HSE06 on r²SCAN geometries run on non-crystalline In–Ga–Zn oxide with [In]:[Ga]:[Zn] = 3:1:1, O vacancy holding one H (charge 0; as H on metal; the missing O was bonded to 1 In and 3 Zn; nearest metals Zn at 2.0 Å, Zn at 2.0 Å, In at 2.2 Å, Zn at 2.8 Å and In at 3.0 Å) (remark: not checked against measurements; a learned potential made the glass; it may ionize in a larger cell; this form is never the stable one in HSE06) finished: standard deviation of the whole ESR pattern from In, Ga and H hyperfine splittings = 338.5 mT, standard deviation of the whole ESR pattern from In, Ga and H hyperfine splittings (without the nucleus that adds most) = 235.6 mT, participation ratio of the spin (as a share of a cell of about 170 atoms) = 0.052
HSE06 on r²SCAN geometries run on a-Ga-Zn-O (cation ratio Ga:Zn = 1:2), O vacancy holding one H (charge 0; as H on metal; the missing O was bonded to 4 Zn; nearest metals Zn at 1.5 Å, Zn at 1.6 Å, Zn at 1.8 Å, Zn at 2.4 Å and Zn at 3.5 Å) (remark: not checked against measurements; a learned potential made the glass; this form is never the stable one in HSE06) finished: standard deviation of the whole ESR pattern from In, Ga and H hyperfine splittings = 5.1 mT, standard deviation of the whole ESR pattern from In, Ga and H hyperfine splittings (without the nucleus that adds most) = 1.3 mT, participation ratio of the spin (as a share of a cell of about 160 atoms) = 0.047
HSE06 on r²SCAN geometries run on non-crystalline In–Ga–Zn oxide with [In]:[Ga]:[Zn] = 4:2:3, O vacancy with one H 3.1 Å away (charge 0; as H on metal; the missing O was bonded to 1 In, 1 Ga and 2 Zn; the metals nearest to the vacant site are Zn at 1.9 Å, In at 2.2 Å, In at 2.4 Å, Ga at 2.7 Å and Ga at 3.4 Å) (remark: not checked against measurements; a learned potential made the glass; it may ionize in a larger cell; this form is never the stable one in HSE06) finished: standard deviation of the whole ESR pattern from In, Ga and H hyperfine splittings = 359.3 mT, standard deviation of the whole ESR pattern from In, Ga and H hyperfine splittings (without the nucleus that adds most) = 28.3 mT, participation ratio of the spin (as a share of a cell of about 170 atoms) = 0.043